Computed values

[r2SCAN] Mg2Y2O5 (space group P6_3/mmc): elastic stiffness constant C33 = 204.4 GPa, elastic stiffness constant C44 = 52.67 GPa, Poisson's ratio (Voigt–Reuss–Hill average) = 0.320, aggregate compressional wave velocity VP = 7.039 km s⁻¹, aggregate shear-wave velocity VS = 3.621 km s⁻¹, Debye characteristic temperature from elastic data = 499.0 K
[r2SCAN] Mn3Pt5 (space group P2/m): E_form = -0.64 eV/atom
[r2SCAN] SnGeSe2 (space group P4/mmm): E_form = -0.23 eV/atom
[PET-OMat-S+D3(BJ) (machine-learned potential)] Ag2HfSO6 (space group Fm-3m) (remark: without LO-TO splitting): highest-frequency Γ mode without LO–TO splitting = 860 cm^-1
[PBEsol+D3(BJ)] monoclinic arsenic telluride: calculated direct band gap = 0.476 eV [measured: band gap 1.0 eV (monoclinic, 0 K)]
[PBEsol] KRb5Ag2Br4 (space group C2/m): ε(0) = 6.2
[PET-OMat-S (machine-learned potential)] La2CoAg (space group P2_1/m), -0.75% uniaxial strain along [010] (remark: doubtful: it relaxed to a cell whose proportions differ from the given one's by over 8%): strain energy = 0.093 meV per atom, uniaxial tensile stress (negative in compression) = -0.121 GPa
[PBEsol] CsRbMgH4 (space group Cmcm) (remark: without LO-TO splitting): highest-frequency Γ mode without LO–TO splitting = 1172 cm^-1
[LDA] SrHg2Ga2 (space group P4/nmm), +2% biaxial strain in the (110) plane (remark: doubtful): electronic density of states near the Fermi level (within about 0.2 eV) = 0.366 states/eV per atom
[HSE06] Y3AlO6 (space group R-3), at 9 GPa: calculated direct band gap = 6.401 eV
[PBEsol+DMFT] CoNi (space group Pmma), at 10 GPa: maximum long-time d-shell magnetic moment in the paramagnetic phase = 0.935 μ_B, largest instantaneous d-shell moment m_inst = 1.636 μ_B, mass enhancement factor = 2.291
[MACE-MPA-0 (machine-learned potential)] Nb6MoPd (space group I4/mmm), -1.5% biaxial strain in the (110) plane: strain energy = 7.173 meV per atom, mean in-plane stress σ∥ (positive = tensile) = -4.450 GPa
[r2SCAN] Ga2GeTe4 (space group I-4m2): atomic volume = 27.4 Å3/atom
[PET-OMat-S (machine-learned potential)] CsHgScCl6 (space group P312): Voigt–Reuss–Hill shear modulus = 3.77 GPa, Young's modulus E in the Hill approximation = 10.39 GPa, elastic stiffness constant C11 = 26.08 GPa, elastic stiffness constant C12 = 16.62 GPa, elastic stiffness constant C13 = 7.46 GPa, elastic stiffness constant C33 = 18.84 GPa
[PBEsol] Au2Se (space group Pn-3m): elastic stiffness constant C44 = 1.96 GPa, Poisson's ratio (Voigt–Reuss–Hill average) = 0.486, aggregate compressional wave velocity VP = 2.697 km s⁻¹, aggregate shear-wave velocity VS = 0.446 km s⁻¹, Debye characteristic temperature from elastic data = 50.18 K
[PET-MAD-S 1.6 (machine-learned potential)] Hg2Cd4S3Se3 (space group P3m1), +1.6% biaxial strain in the (0001) plane, other dimensions held: strain energy = 5.034 meV per atom, mean in-plane stress σ∥ (positive = tensile) = 1.784 GPa
[PBEsol] Nb3GeO6 (space group P6_322), +0.8% biaxial strain in the (0001) plane: atomic volume = 13.2 Å3/atom
[HSE06+D3] C7H3ClN2O2 (space group P-1), +0.8% uniaxial strain along [010]: maximum first-shell O–neighbour separation r_max = 1.221 Å
[r2SCAN] CaGd3Se4 (space group Cmmm) (remark: not the ground state): net magnetization = 2.70 μB per atom
[MS-B86bl] PtPd2Tl (space group P4/mmm), +1.6% biaxial strain in the (001) plane: electronic density of states near the Fermi level (within about 0.2 eV) = 0.804 states/eV per atom, mean Fermi velocity ⟨vF⟩ = 3.412 10⁵ m/s
[HSE06] NbRuFeIn (space group F-43m), +1.5% biaxial strain in the (001) plane: atomic volume = 15.3 Å3/atom
[PBEsol] SnSiP2 (space group I-42d) (remark: without LO-TO splitting): highest-frequency Γ mode without LO–TO splitting = 484 cm^-1
[MS-PBEl] Si2H8N2 (space group P21/c): electron effective mass = 0.70 m₀
[LDA] NaIrS2 (space group P-3m1): frequency of the lowest Γ-point optical mode (negative values denote imaginary frequencies) = 122.5 cm^-1